DFT results

reconstructed hydroxylated hexagonal La<sub>2</sub>O<sub>3</sub>(0001) with OH groups after adsorption of 6.7 HF/nm², simulation cell with a 1.20 nm² cross-section parallel to the surface by r2SCAN+rVV10 (remark: a rebuilt layer, which a real surface needn't reach) -> lowest unoccupied level of the slab's upper half (relative to vacuum) -1.63 eV
F/NH-terminated β-Si<sub>3</sub>N<sub>4</sub>(0001) (6.0 F/nm², 6.0 NH/nm²) after adsorption of 1.3 HF/nm², simulation cell with a 1.50 nm² cross-section parallel to the surface by HSE06//r2SCAN+rVV10 (remark: a rebuilt layer, which a real surface needn't reach) -> lowest unoccupied level of the slab's upper half (relative to vacuum) -0.76 eV